[PBE] rhombohedral La2Ir3Si [R-3m]: formation energy = -0.80 eV/atom
[r²SCAN+rVV10] hexagonal TlMo3S3 [P6_3/m]: formation energy = -0.67 eV/atom
[PBE] tetragonal K2Au [I4/mmm]: formation energy = -0.21 eV/atom
[r2SCAN] monoclinic lead fluoride sulfate (Pb2(SO4)F2) [C2/c]: formation energy = -1.92 eV/atom
[r²SCAN+D4] hexagonal antimony trichloride difluoride (SbCl3F2) [P6_3/mmc]: formation energy = -1.47 eV/atom
[r2SCAN] ZnMnS2 [I-42d]: formation energy = -1.04 eV/atom
[r²SCAN+U] Cu2FeI4 [I-42m]: formation energy = -0.29 eV/atom
[r2SCAN] orthorhombic NaLaCo2O6 [I222]: formation energy = -1.82 eV/atom
[r2SCAN] tetragonal Pt2ZrF8 [I422]: formation energy = -2.33 eV/atom
[r2SCAN] MgNi8 [I4/mmm]: formation energy = 0.01 eV/atom
[r2SCAN] cubic Cs2PbSnI6 [Fm-3m]: formation energy = -1.11 eV/atom
[r²SCAN+rVV10] rhombohedral rubidium tribromide (RbBr3) [R-3m]: formation energy = -1.03 eV/atom [experiment: RbBr3 (Pnma): formation enthalpy = -100 kcal/mol (298 K)]
[r2SCAN] Li2HfTaO4 [I-4m2]: formation energy = -2.54 eV/atom
[r²SCAN+rVV10] NbXeIBr4 [P-1], no spin: formation energy = -0.79 eV/atom
[r²SCANh] cubic NaYPb [F-43m]: formation energy = -0.42 eV/atom
[r²SCAN+rVV10] tetragonal RbZn4As3 [P4/mmm]: formation energy = -0.38 eV/atom
[r²SCAN+rVV10] trigonal NaNi3CoO8 [P-3m1]: formation energy = -1.20 eV/atom
[r2SCAN] tetragonal Rb2MgBr4 [I4/mmm]: formation energy = -1.89 eV/atom
[r2SCAN] cubic ScCu4Si [F-43m]: formation energy = -0.12 eV/atom
[HSEsol] LiMg2GaS4 [I-4]: formation energy = -1.36 eV/atom
[r²SCAN+D4] orthorhombic Si2H6S [Pnn2]: formation energy = -0.14 eV/atom
[r²SCAN+rVV10] La(CN2)F [P21/m]: formation energy = -1.94 eV/atom
[r2SCAN] beta-lithium beryllium silicate: formation energy = -2.83 eV/atom
[r2SCAN] cubic Li9Al4As7 [F-43m]: formation energy = -0.61 eV/atom
[r2SCAN] Th5OsAs4 [P4/nmm]: formation energy = -1.32 eV/atom
[r2SCAN] tetragonal LiBeN [I4/mcm]: formation energy = -0.83 eV/atom
[r²SCAN+rVV10] tetragonal nickel dioxide (NiO2) [P4_2/mnm], ISPIN = 1: formation energy = -0.82 eV/atom
[r2SCAN] YAl [Pm-3m]: formation energy = -0.44 eV/atom
[HSE06] monoclinic Pr2CuGaO6 [P2_1/c]: formation energy = -2.32 eV/atom
[r²SCAN+rVV10] hexagonal Na3VCl6 [P6_3/mcm]: formation energy = -1.95 eV/atom
[HSE06+D3] Tl2Hg3Se3S [Cc]: formation energy = -0.32 eV/atom
[PBE] orthorhombic Cs2MgSn2Sb4 [Ibam]: formation energy = -0.29 eV/atom